DFT results

- amorphous InGaZnO<sub>4</sub> (a-InGaZnO<sub>4</sub>), H atom (neighbours Zn at 1.67 Å (which has 4 O), In at 1.91 Å (5 O); nearest O at 2.31 and 2.31 Å) with the most spin in its sphere at interstitial H (charge 0; as H on metal; nearest metals Zn at 1.7 Å, In at 1.9 Å, Ga at 2.8 Å, Zn at 2.8 Å and In at 2.9 Å): HSE06 on r2SCAN geometries (remark: a learned potential made the glass; the structure isn't a minimum in HSE06; this form is never the stable one in HSE06) net s spin on the atom (in its PAW sphere) 0.193 electrons
- In-Ga-Zn oxide (amorphous, 4:1:1 metal atomic ratio), Ga atom (bonded to 4 O; to 5 O without the defect; 2.18 Å from the defect) at an O vacancy holding one H (charge +1; as H on metal; the missing O was bonded to 3 In and 1 Ga; nearest metals In at 2.1 Å, Ga at 2.2 Å, In at 2.3 Å, In at 2.7 Å and Zn at 3.0 Å): LAK on r2SCAN geometries (remark: such values missed their lab check; a learned potential made the glass) quadrupole coupling C_Q of ⁷¹Ga 33.6 MHz
- Mo(HF)NF<sub>4</sub>* → MoNF<sub>4</sub>* + HF* on the Mo/N-terminated β-Mo<sub>2</sub>N(001) surface: optB88-vdW//rev-vdW-DF2 (remark: the same calculation in rev-vdW-DF2 missed its lab check) activation barrier from the adsorbed reactant 0.27 eV
- reaction TiI<sub>2</sub>(g) + e⁻ → TiI⁺(g) + I⁻(g) + e⁻: ωB97M-V//ωB97X-D3(BJ) (remark: not checked against measurements) thermochemical threshold energy at 0 K 7.42 eV
- gaseous vinyltrimethylsilane (SiMe3(vinyl)), C atom (bonded to 3 H and Si; one of 3 alike), gas phase, single molecule: PBEsol ΔSCF on r2SCAN+rVV10 geometries core-level C 1s binding energy (from the vacuum level, calibrated to one measured line) 289.80 eV, core-level C 1s binding-energy shift (relative to C bonded to 4 H in gaseous CH4) -1.04 eV
- gas-phase reaction SiMe3(nPr) → SiMe3 + nPr: r2SCAN-D4//PBE0-D3(BJ) bond dissociation enthalpy at 298 K 337.2 kJ/mol
- amorphous indium zinc oxide (1:3 In:Zn) with one O replaced by F, original O-site coordination: 1 Zn + 3 In at 2.02, 2.11, 2.11 and 2.45 Å, respectively: HSE06 (relaxed in HSE06) (remark: a learned potential made the glass; not checked against measurements; one site in one model) reaction energy of filling the O vacancy (negative if favourable) (from ½F2, charge 0 when empty and +1 when filled, Fermi level at the conduction band minimum) -4.59 eV, reaction energy of filling the O vacancy (negative if favourable) (from ½F2, charge +2 when empty and +1 when filled, Fermi level at the conduction band minimum) -3.73 eV
- In-Ga-Zn oxide (amorphous, 3:2:1 metal atomic ratio), O atom (neighbours Ga at 1.88 Å (which has 4 O), Ga at 1.91 Å (4 O), In at 2.13 Å (4 O); 3.24 Å from the defect) at an O vacancy (charge +1; the missing O was bonded to 3 In and 1 Ga; nearest metals In at 1.6 Å, Ga at 2.0 Å, In at 2.5 Å, In at 2.7 Å and Zn at 3.3 Å): HSE06 on r2SCAN geometries (remark: a learned potential made the glass; it may ionize in a larger cell; this form is never the stable one in HSE06) net s spin on the atom (in its PAW sphere) 0.007 electrons, net p spin on the atom (in its PAW sphere) 0.017 electrons
- the gas-phase insertion Ga(CH3)3 + SiH2 → Ga(SiH2CH3)(CH3)2: ωB97X-D3(BJ) Ga-C distance (broken bond, in the product) 3.58 Å, Ga-C Mayer bond order (broken bond, in the product) 0.00, Ga-Si distance (new bond in the product) 2.40 Å, Ga-Si Mayer bond order (new bond in the product) 0.92, Si-C distance (new bond in the product) 1.88 Å, Si-C Mayer bond order (new bond in the product) 1.10
- 7 atomic planes of hcp Ti(0001) sandwiched between two fcc Rh(111) electrodes, films in order from the bottom, supercell of 16/13/16 surface cells, strained ≤ 1% to match, close-packed rows of each film at 14° then 14° to those of the film below, lower and upper leads as twin variants: LAK + Landauer transport (remark: the same calculation in r2SCAN missed its lab check on sharp joins of pure metals; an idealized interface) specific resistance 4.06 fΩ m², mean electron reflection probability 90.1 %, Landauer conductance per area 0.2218 ×10¹⁵ S/m²
- amorphous Si<sub>3</sub>N<sub>4</sub> with surface densities of 4.3 NH<sub>2</sub> and 4.3 NH per nm², reaction N-H* + Ru(EtCp)2 → N-Ru(EtCp)* + EtCpH (Ru(EtCp)2 = bis(ethylcyclopentadienyl)ruthenium) at a full inhibitor layer of dichlorodimethylsilane (bound by SiMe2Cl2 + H* → SiC2H6Cl* + HCl; 2.6 per nm²), surface cell area 1.16 nm²: HSE06-D3(BJ)//r2SCAN+rVV10 (remark: not checked against measurements; a higher saddle may lie on the way; an unconfirmed saddle; its edge-sharing tetrahedra may be unusually reactive; one patch of a glass that a learned potential made; the slab has a lower form) transition-state energy (relative to the separated reactants) 3.53 eV, activation barrier (from the adsorbed state) 4.41 eV, shift of the transition-state energy by the inhibitor (inhibited less uninhibited surface, each at its best site) 1.85 eV
- amorphous In-Ga-O with In:Ga = 1:1, Ga atom (bonded to 5 O; 3.79 Å from the defect) at an O vacancy (charge 0; the missing O was bonded to 1 In and 2 Ga; nearest metals Ga at 1.6 Å, In at 1.6 Å, Ga at 2.7 Å, Ga at 3.0 Å and In at 3.2 Å): r2SCAN (remark: such values missed their lab check; a learned potential made the glass) quadrupole coupling C_Q of ⁷¹Ga -14.0 MHz, field-gradient asymmetry η 0.67
- quartz (silicon(IV) oxide) (P3<sub>2</sub>21), complex formed by a P dopant on a Si site and a F dopant on an O site, defect charge of 0: r2SCAN (remark: such values missed their lab check) initial-state O 1s binding-energy shift from the perfect crystal (one atom 4.0 Å from the defect's centre, the lower in value of 2 sorts there) -0.06 eV, initial-state O 1s binding-energy shift from the perfect crystal (one atom 4.0 Å from the defect's centre, the higher in value of 2 sorts there) 0.06 eV, initial-state O 1s binding-energy shift from the perfect crystal (one atom 4.4 Å from the defect's centre) -0.03 eV, initial-state O 1s binding-energy shift from the perfect crystal (one atom 4.5 Å from the defect's centre) -0.01 eV, initial-state Si 2p binding-energy shift from the perfect crystal (one atom 4.9 Å from the defect's centre) -0.10 eV, initial-state O 1s binding-energy shift from the perfect crystal (one atom 6.6 Å from the defect's centre) -0.09 eV
- clean W(110), reaction Hf(NEtMe)4 → C12H31HfN4* + H* (by C-H scission; Hf(NEtMe)4 = tetrakis(ethylmethylamido)hafnium) at a full inhibitor layer of butanethiol (bound by BuSH → C4H9* + S* + ½ H2; 2.7 per nm²), less one molecule per cell,, at a gas pressure of 10 Pa, in a 1.48 nm² simulation cell: transition-state theory on r2SCAN+rVV10 (remark: not checked against measurements; a product has no bond to the surface, and might desorb; with estimated vibrations) log10 of the reverse rate constant in s⁻¹ (250 °C) 11.4
- reaction [Ag(H<sub>2</sub>O)<sub>4</sub>]⁺ + C<sub>2</sub>H<sub>7</sub>NO ⇌ [Ag(C<sub>2</sub>H<sub>7</sub>NO)(H<sub>2</sub>O)]⁺ + 3 H<sub>2</sub>O in water, ligand, in any protonation state: ethanolamine: r2SCAN-D4/SMD//B3LYP-D4 with 12 explicit outer waters (remark: the same calculation in ωB97M-V/SMD missed its lab check; the method's mean absolute error on like measurements is 1.9 log units) log10 of the binding constant at 25 °C 3.9
- biaxially strained Cl-covered Si(001)-(2×1), ε = −3.0%, reaction SiH4(g) + Cl* → H* + SiH3Cl(g) (exchange with a surface group; the two bonds swap partners) at a surface Si atom, 2.22 nm² supercell: ωB97M-V//r2SCAN+rVV10 (remark: not checked against measurements; includes a rearrangement after desorption) desorption energy of the gaseous product -0.17 eV
- one Hf atom on a free-standing pristine TiS<sub>2</sub> monolayer with the octahedral 1T structure: rev-vdW-DF2 on r2SCAN+rVV10 geometries (remark: not checked against measurements; a lower state that displaces an atom of the sheet isn't counted) barrier to pass through the sheet from its deepest site 1.51 eV
- wurtzite CoO(0001) with 5.7 bridging OH per nm² (a model of native cobalt oxide), reaction [C2H3O2]* + MoO2Cl2 → Cl* + [C2H3O2]MoO2Cl* at a full inhibitor layer of acetic acid (bound by AcOH + OH* → C2H3O2* + H2O; 5.7 per nm²), surface cell area 1.40 nm²: rev-vdW-DF2//r2SCAN+rVV10 (remark: not checked against measurements; in the adsorbed product the ligand only bridges to the surface; this method nearly closes the oxide's gap) reaction energy (from the separated reactants to the adsorbed products) -0.57 eV
- single Rh atom on free-standing graphene with an N-doped divacancy (4 rim C atoms replaced by N): RPBE on r2SCAN+rVV10 geometries (remark: the same calculation in r2SCAN+rVV10 missed its lab check) binding energy (at its deepest site, against the free atom, positive if bound) 6.04 eV, energy relative to an adatom on the pristine sheet (at its deepest site) -5.13 eV
- an extra Ru atom in amorphous Ru50Ti50, relaxed from the largest voids, mean over sites: r2SCAN (remark: a learned potential made the glass) Bader charge of Ru (at rest) -1.15 e, Bader volume of Ru (at rest) 19.1 Å³, magnetic moment of Ru (at rest) 0.0 μB, distance from Ru to its nearest atom (at rest) 2.36 Å
- electron-attachment-induced cleavage of vapor-phase RhI(CO)<sub>2</sub> into neutral Rh(CO)<sub>2</sub> and the atomic iodine anion: B2GP-PLYP-D3(BJ)//ωB97X-D3(BJ) (remark: not checked against measurements) thermochemical threshold energy at 0 K -0.24 eV
- Re3B (Cmcm), r2SCAN structure, axes a < c < b: r2SCAN + spin-orbit coupling + Boltzmann transport with a constant mean free path (remark: the same calculation in r2SCAN missed its lab check; so anisotropic that a polycrystal's value can lie far from the mean) ordinary weak-field Hall coefficient at 295 K (negative if electron-like) (field along a) -1.16 ×10⁻¹⁰ m³/C, ordinary weak-field Hall coefficient at 295 K (negative if electron-like) (field along b) -0.071 ×10⁻¹⁰ m³/C, ordinary weak-field Hall coefficient at 295 K (negative if electron-like) (field along c) -1.35 ×10⁻¹⁰ m³/C, ordinary weak-field Hall coefficient at 295 K (negative if electron-like) (averaged over directions) -0.860 ×10⁻¹⁰ m³/C
- bare MgO(100), Cl atom (bonded to Mo) of intact adsorbed MoO2Cl2, coverage 0.71 per nm²: r2SCAN on r2SCAN+rVV10 geometries (remark: a bond of the surface opens) Bader charge of Cl (ground state) -0.51 e
- wurtzite AlN with Li on 4.17% of the cation sites and Ta on 4.17% of the cation sites, stress-free, one quasi-random Al44Li2Ta2N48 cell: r2SCAN+rVV10 mean Born effective charge of N (perpendicular to c) -2.54 e, mean Born effective charge of N (along c) -2.73 e